Calculated properties

crystal & space group & method & isotropic Migdal–Eliashberg critical temperature [K] \\
\hline
Sc3Zr3N4 & C2/m & isotropic Eliashberg theory in r2SCAN & 1.6 \\
Ba$_{2}$N & R$\bar{3}$m & isotropic Eliashberg theory in r2SCAN & 0.2 \\